Be3SeS2 (space group C2/m)
functional: r2SCAN+D3(BJ)
bulk modulus: 41 GPa

Ba3ScTi2O9 (space group P-3m1)
functional: SevenNet-0 (machine-learned potential)
bulk modulus: 138 GPa

TaMnCoAl (space group F-43m)
functional: r²SCAN
bulk modulus: 228 GPa

RaPtBr6 (space group R-3m)
functional: PET-MAD-S 1.6 (machine-learned potential)
bulk modulus: 21 GPa

RbAuS2 (space group P4/mbm)
functional: r²SCAN
bulk modulus: 28 GPa

Cs3RbPd2H8 (space group P-4)
functional: SevenNet-l3i5 (machine-learned potential)
bulk modulus: 10 GPa

Ru2RhPt (space group P4mm)
functional: PET-MAD-S 1.6 (machine-learned potential)
bulk modulus: 258 GPa

W3Ta3Al2 (space group Pmm2)
functional: r²SCAN
bulk modulus: 224 GPa

Ti4Ru5Sn (space group P4/mmm)
functional: GGA-PBEsol
bulk modulus: 230 GPa

TaWC (space group P-3m1)
functional: GGA-PBEsol
bulk modulus: 300 GPa

Pd5Se (space group C2/m)
functional: SevenNet-0 (machine-learned potential)
bulk modulus: 129 GPa

CsRbV2N4 (space group F-43m)
functional: vdW-DF-cx
bulk modulus: 112 GPa

Zr4AlIn (space group Amm2)
functional: r²SCAN
bulk modulus: 106 GPa

CrIr5 (space group P4/mmm)
functional: GGA-PBEsol
bulk modulus: 369 GPa

CaSn3Se4 (space group Pm-3m)
functional: r²SCAN
bulk modulus: 53 GPa

AuCu2NiSn2 (space group C2/m)
functional: GGA-PBEsol
bulk modulus: 126 GPa